DFT-PBEsol predicts that a neutral palladium interstitial in Ag3 Au12 Pd1 (space group P4/mmm, no. 123) (32-atom cell) has a density of states within about 0.4 eV of the Fermi level of 0.304 states/eV per atom.
HISS predicts that Ge1 Zr2 (space group P31m, no. 157) has a density of states within about 0.4 eV of the Fermi level of 0.434 states/eV per atom.
DFT-HSE06 predicts that an iron dopant on an aluminum site (site 2 of 2) in D022 NbAl3 (1 in 27) has a density of states within about 0.4 eV of the Fermi level of 0.160 states/eV per atom, a spin polarisation near the Fermi level of -5.97 %, a net spin moment of the cell of 4.656 μB and a largest spin moment on one atom of 3.404 μB.
DFT-PBEsol gives a neutral Ag-on-Au antisite in Au3Ag7Al (space group P3) (33-atom cell) a density of states within about 0.4 eV of the Fermi level of 0.286 states/eV per atom.
HSE03 gives a neutral antimony-on-niobium antisite (site 2 of 5) in Nb12 Sb3 Ta1 (space group Pmmm, no. 47) (32-atom cell) (remark: doubtful: the average over energy may be far from the value at the Fermi level itself, and can even change the other way) a density of states within about 0.4 eV of the Fermi level of 0.576 states/eV per atom.
DFT-r2SCAN gives a gallium dopant on a germanium site in Ge6 Ir7 Sc4 (space group Im-3m, no. 229) (1 in 12) a density of states within about 0.4 eV of the Fermi level of 0.390 states/eV per atom.
optB88-vdW gives a neutral gallium-on-niobium antisite in Ga1 Nb1 Zn2 (space group P4/mmm, no. 123) (32-atom cell) a density of states within about 0.4 eV of the Fermi level of 0.237 states/eV per atom.
HISS gives O2 Ru1 (space group P42/mnm, no. 136) a density of states within about 0.4 eV of the Fermi level of 0.092 states/eV per atom.
optB86b-vdW predicts that an antimony dopant on an indium site in L12 Ni3In (1 in 8) has a density of states within about 0.4 eV of the Fermi level of 1.103 states/eV per atom, a net spin moment of the cell of 4.23 μB and a largest spin moment on one atom of 0.202 μB.
DFT-PBEsol gives a neutral Y vacancy in Y2ZrInO (space group P4/mmm) (30-atom cell) a density of states within about 0.4 eV of the Fermi level of 0.649 states/eV per atom.
DFT-PBEsol gives a nickel dopant on a chromium site in Cr1 N2 W1 (space group Cm, no. 8) (1 in 8) a density of states within about 0.4 eV of the Fermi level of 0.408 states/eV per atom, a spin polarisation near the Fermi level of -1.36 %, a net spin moment of the cell of 2.713 μB and a largest spin moment on one atom of 2.140 μB.
DFT-HSE06 gives a neutral vacant ruthenium site (next to 6 Al, 6 Ru and 2 Ta) in Al4 Ru5 Ta1 (space group P-1, no. 2) (30-atom cell) a density of states within about 0.4 eV of the Fermi level of 0.322 states/eV per atom.
r2SCAN+SOC gives Ag substituting for Rh in La2Rh3Au (space group R-3m) (1 in 12) a density of states within about 0.4 eV of the Fermi level of 0.622 states/eV per atom.
SG4 gives Al12 Co1 Mn1 (space group Amm2, no. 38) a density of states within about 0.4 eV of the Fermi level of 0.347 states/eV per atom.
HISS gives Sn substituting for Al in Ce3AlC (space group Pm-3m) (1 in 8) a density of states within about 0.4 eV of the Fermi level of 0.414 states/eV per atom, a spin polarisation near the Fermi level of 0.97 %, a net spin moment of the cell of 25.04 μB and a largest spin moment on one atom of 0.936 μB.
rVV10 gives a neutral vacant tellurium site (site 1 of 5) in ordered PtS0.4Se0.6Te (space group P3m1, no. 156) (60-atom cell) a density of states within about 0.4 eV of the Fermi level of 0.354 states/eV per atom.
DFT-HSE06 gives a palladium dopant on a copper site in As1 Cu3 S4 (space group P-43m, no. 215) (8.33% Pd) a density of states within about 0.4 eV of the Fermi level of 0.112 states/eV per atom.
mBEEF predicts that a sheet of PtSnNb2S8 has a density of states within about 0.4 eV of the Fermi level of 0.307 states/eV per atom.
DFT-PBEsol predicts that a gallium dopant on an aluminum site (next to 6 Al, 4 Ni and 4 Ru) in Al3 Ni1 Rh1 Ru1 (space group P4mm, no. 99) (1 in 12) has a density of states within about 0.4 eV of the Fermi level of 0.330 states/eV per atom.
DFT-HSE06 predicts that ordered Hf2.5Ti0.5ZrO (space group I4/mmm, no. 139) has a density of states within about 0.4 eV of the Fermi level of 0.534 states/eV per atom.
DFT-HSE06 predicts that a neutral vacant nitrogen site (next to 1 Hf and 5 Ti) in C1 Hf1 N3 Ti3 (space group Amm2, no. 38) (32-atom cell) has a density of states within about 0.4 eV of the Fermi level of 0.297 states/eV per atom.
DFT-PBEsol gives a neutral vacant oxygen site (site 5 of 8) in Ca1 Fe4 La3 O12 (space group Pm, no. 6) (40-atom cell) a density of states within about 0.4 eV of the Fermi level of 0.441 states/eV per atom, a spin polarisation near the Fermi level of -62.62 %, a net spin moment of the cell of 25.23 μB and a largest spin moment on one atom of 3.131 μB.
DFT-PBEsol gives an indium dopant on a gallium site in Ca5 Ga1 Ge2 (space group I4/mcm, no. 140) (1 in 4) (remark: doubtful: the average over energy may be far from the value at the Fermi level itself, and can even change the other way) a density of states within about 0.4 eV of the Fermi level of 0.640 states/eV per atom.
HSE06+D3(BJ) gives TaPtSe3Te (space group Cm) a density of states within about 0.4 eV of the Fermi level of 0.367 states/eV per atom, a shear modulus (Hill average) of 30.02 GPa, a Young's modulus (Hill average) of 75.46 GPa and a Poisson's ratio (Hill average) of 0.257.
DFT-HSE06 gives a phosphorus dopant on a nitrogen site (next to 3 Hf and 3 Nb) in Hf1 N2 Nb1 (space group P-6m2, no. 187) (1 in 24) a density of states within about 0.4 eV of the Fermi level of 0.221 states/eV per atom.
TM gives B1 Pd4 Pt2 (space group Fddd, no. 70) a density of states within about 0.4 eV of the Fermi level of 0.997 states/eV per atom.
DFT-r2SCAN gives zircon-type YbVO4 (remark: doubtful: the run may have ended in a false, metastable or unconverged electronic or spin state) a density of states within about 0.4 eV of the Fermi level of 0.490 states/eV per atom and a spin polarisation near the Fermi level of -99.24 %.
r2SCAN+rVV10 predicts that a lithium dopant on a platinum site in L10 CoPt (1 in 16) has a density of states within about 0.4 eV of the Fermi level of 0.810 states/eV per atom, a spin polarisation near the Fermi level of -65.26 %, a net spin moment of the cell of 39.02 μB and a largest spin moment on one atom of 2.196 μB.
DFT-PBEsol gives Fe1 Nb4 P1 (space group P4/mcc, no. 124) a density of states within about 0.4 eV of the Fermi level of 0.977 states/eV per atom.
HSE03 gives C3 Ge11 In1 Sn3 (space group P1, no. 1) (close pair) a density of states within about 0.4 eV of the Fermi level of 0.197 states/eV per atom.
DFT-r2SCAN gives In9 Mg2 Sr1 (space group P4/mmm, no. 123) a density of states within about 0.4 eV of the Fermi level of 0.423 states/eV per atom.
r2SCAN+SOC predicts that Li2AlPt3Pd6 (space group C2/m) has a density of states within about 0.4 eV of the Fermi level of 0.731 states/eV per atom and an energy of mixing from LiPtPd2 and AlPtPd2 in the P4/mmm structure of 1.298 meV/atom.